| crystal | case | method | remark | result |
|---|---|---|---|---|
| amorphous SiO2 with 4.1 Si-CH3 per nm² | C atom (in C12H28HfO4; bonded to 3 H and C; one of 8 alike) of reacted Hf(OiPr)4 (split into C9H21HfO3 (on O) and C3H7O (on Si)), coverage 0.34 per nm² | PBEsol ΔSCF on r²SCAN+rVV10 geometries | not checked against measurements; one small patch, and a learned potential made the glass; other products may be lower | core-level C 1s binding-energy shift (relative to C bonded to 3 H and C in gaseous Hf(OiPr)4) -0.27 eV |
| β-Si$_3$N$_4$ (0001) with surface densities of 6.0 nm⁻² for NH$_2$ and 6.0 nm⁻² for NH | C atom (in C5H4F3O2, which has no bond to the surface; bonded to 3 H and C) of reacted trifluoroacetylacetone (enol) (split into C5H4F3O2 (with no bond to the surface) and H (on N)), coverage 0.67 per nm² | PBEsol ΔSCF on r²SCAN+rVV10 geometries | not checked against measurements; other products may be lower | core-level C 1s binding-energy shift (relative to C bonded to 3 H and C in gaseous Htfac) -2.60 eV |
| OH-terminated m-HfO$_2$(001) (7.6 bridging OH nm⁻²) | C atom (in C6H18HfN3; bonded to 3 H and N; one of 6 alike) of the adsorbed product of the step O-H* + Hf(NMe2)4 → O-Hf(NMe2)3* + HNMe2, coverage 0.95 per nm² | HSE06 ΔSCF on r²SCAN+rVV10 geometries | not checked against measurements; the product may have lower forms | carbon 1s core-electron binding-energy shift relative to C bonded to 3 H and N in gaseous Hf(NMe2)4, averaged over 8 such atoms -0.46 eV |
| chlorine-passivated α-Al$_2$O$_3$(0001), 5.1 terminal Cl + 5.1 bridging OH per nm² | C atom (in C9H24HfN3; bonded to 3 H and N; one of 3 alike) of the adsorbed product of the step O-H* + Hf(NEtMe)4 → O-Hf(NEtMe)3* + HNEtMe, coverage 0.73 per nm² | r²SCAN ΔSCF on r²SCAN+rVV10 geometries | not checked against measurements; the product may have lower forms | C 1s CLS referenced to C bonded to 3 H and N in free Hf(NMeEt)4, average of 4 like atoms 1.38 eV; initial-state part of the C 1s shift relative to C bonded to 3 H and N in gaseous Hf(NEtMe)4, a mean over 4 such atoms 2.42 eV; ΔE$_{FS}$(C 1s) vs. ⟨C(3 H, N)⟩ over 4 atoms in Hf(NEtMe)4(g) -1.04 eV |
| nitrided 4H-SiC/SiO$_2$ stack with (0001) and (000-1) interfaces | C atom (bonded to 1 H at 1.09 Å and 3 Si at 1.87 to 1.88 Å; bonded to the added H; 3.4 Å into the 4H-SiC from the interface at the C face (000-1) of 4H-SiC) at interstitial H (charge +1; 2.3 Å into the 4H-SiC from the interface at the C face (000-1) of 4H-SiC) in a stack | r²SCAN ΔSCF on HSE06 geometries | atoms' shifts narrowly missed their lab check; one small model of the interface | C 1s core-level shift relative to the mean binding energy inside defect-free 4H-SiC 0.69 eV |
| clean NiSi(010) (Pnma setting, b the shortest axis) | C atom (bonded to 3 H and N; one of 2 alike) of intact adsorbed SiH3(NMe2), coverage 0.89 per nm² | RPBE ΔSCF on r²SCAN+rVV10 geometries | not checked against measurements; the thin slab distorts; the surface is metastable, as it has a lower form | core-level C 1s binding-energy shift (relative to C bonded to 3 H and N in gaseous SiH3(NMe2), after adding the adsorbate-free surface's work function) -0.97 eV |
| Mo(110) with one threefold-site O atom per two top-layer Mo atoms (2×1 periodicity) | C atom (in C8H21N2Si; bonded to 3 H and C; one of 6 alike) of reacted SiH2(NHtBu)2 (split into C8H21N2Si (on O) and H (on Mo)), coverage 0.55 per nm² | PBEsol ΔSCF on r²SCAN+rVV10 geometries | not checked against measurements; other products may be lower | core-level C 1s binding-energy shift (relative to C bonded to 3 H and C in gaseous SiH2(NHtBu)2, after adding the adsorbate-free surface's work function) -0.42 eV |
| hydroxyl-covered wurtzite-type ZnO(0001) bearing 5.6 bridge-bonded OH groups per square nanometer | C atom (bonded to 3 H and Si; one of 3 alike) of intact adsorbed SiMe3(NMe2), coverage 0.92 per nm² | PBEsol ΔSCF on r²SCAN+rVV10 geometries | not checked against measurements; the slab has an unscreened polarization field; a bond of the surface opens | C 1s BE shift referenced to C attached to 3 H and one Si in TMSDMA vapor -1.35 eV |